orthorhombic MnPO4 (Cmcm), -2% biaxial strain in the (001) plane; GGA-PBE; distance from phosphorus to the furthest atom in its first coordination sphere: 1.562 Å; out-of-plane strain normal to (001): 1.594 %